1. gas-phase dissociative electron attachment e⁻ + SnMe(OMe)2 → Sn(OMe)2 + CH3⁻: ωB97M-V//ωB97X-D3(BJ) (remark: not checked against measurements) thermodynamic threshold (T = 0 K) 0.73 eV
2. gas-phase DEA reaction SiBrI + e⁻ → SiBr⁻ + I: r2SCAN-D4//ωB97X-D3(BJ) (remark: not checked against measurements) thermodynamic threshold (T = 0 K) 1.45 eV
3. the gas-phase dissociative ionization e⁻ + AsCl → As⁺ + Cl + 2 e⁻: ωB97M-V//ωB97X-D3(BJ) (remark: not checked against measurements; an atom's spin-orbit lowering may be too small) thermodynamic threshold (T = 0 K) 12.79 eV
4. gas-phase DEA reaction IrI(CO)2 + e⁻ → Ir(CO)2⁻ + I: r2SCAN-D4//ωB97X-D3(BJ) (remark: not checked against measurements) thermodynamic threshold (T = 0 K) 0.78 eV
5. gas-phase dissociative electron attachment e⁻ + NtBu → (CH3)2CN⁻ + CH3, parent molecule: tert-butylnitrene: CCSD(T)//ωB97X-D3(BJ) (remark: not checked against measurements) thermodynamic threshold (T = 0 K) 0.22 eV
6. gas-phase dissociative ionization e⁻ + Si(NMe2)(OMe)3 → Si(NMe2)(OMe)2⁺ + OCH3 + 2 e⁻: B2GP-PLYP-D3(BJ)//ωB97X-D3(BJ) (remark: not checked against measurements) thermodynamic threshold (T = 0 K) 10.77 eV
7. gas-phase EI fragmentation CFClBr + e⁻ → [CFCl]⁺ + Br + 2e⁻: ωB97M-V//ωB97X-D3(BJ) (remark: not checked against measurements) thermodynamic threshold (T = 0 K) 11.86 eV
8. gas-phase dissociative ionization e⁻ + TaCl4(dmp) → TaCl3(dmp) + Cl⁺ + 2 e⁻, dmp: 3-dimethylaminopropyl: B2GP-PLYP-D3(BJ)//ωB97X-D3(BJ) (remark: not checked against measurements) thermodynamic threshold (T = 0 K) 16.82 eV
9. gas-phase dissociative electron attachment e⁻ + Nb(O)Me → NbMe⁻ + O: ωB97M-V//ωB97X-D3(BJ) (remark: not checked against measurements; a ground state's spin is unsure) thermodynamic threshold (T = 0 K) 6.80 eV
10. gas-phase ion-pair formation e⁻ + SiHMeCl → SiHMe⁺ + Cl⁻ + e⁻: PBE0-D3(BJ)//ωB97X-D3(BJ) (remark: not checked against measurements) thermodynamic threshold (T = 0 K) 8.58 eV
11. gas-phase dissociative electron attachment e⁻ + HfEt(NMe2)3 → Hf(NMe2)3 + C2H5⁻: ωB97M-V//ωB97X-D3(BJ) (remark: not checked against measurements) thermodynamic threshold (T = 0 K) 3.54 eV
12. gas-phase dissociative electron attachment e⁻ + Mo(NCMe) → Mo⁻ + MeCN, NCMe: acetonitrile: ωB97M-V//ωB97X-D3(BJ) (remark: not checked against measurements) thermodynamic threshold (T = 0 K) -0.04 eV